* α-cristobalite SiO2(101) surface with 4.9 single silanol groups per nm², band of the symmetric Si-O stretch of O bonded to two Si (mixed with the Si-C stretch of CH2 bonded to C and Si; skeletal bend at Si bonded to C and three O; one mode per cell) at the reacting site after the step O-H* + Si(nPr)(OMe)3 → O-Si(nPr)(OMe)2* + MeOH, 1.6 nm² surface cell: PBEsol (remark: the product may have lower forms) average interatomic distance in the bonds that stretch 1.625 Å